compound & space group & method & result \\
\hline
bismuth indium selenide (BiInSe$_{3}$) & No. 160 & r2SCAN with spin-orbit coupling & single-axis share of the spin texture at the conduction band minimum in r²SCAN 50 %; spin splitting at the bottom of the conduction band with the r2SCAN meta-GGA 144 meV; uniaxial share of the spin texture around the valence band maximum, calculated with r2SCAN 50 %; spin splitting at the top of the valence band with the r2SCAN meta-GGA 136 meV; r2SCAN k-linear spin-splitting coefficient at the CBM 1.63 eV Å \\
thallium bismuth magnesium telluride (Tl$_{2}$Bi$_{2}$MgTe$_{5}$) & No. 156 & r2SCAN with spin-orbit coupling & single-axis share of the spin texture at the conduction band minimum in r²SCAN 50 %; valley splitting Δ$_{v}$ of the valence band edge at the r²SCAN level 0.000 meV \\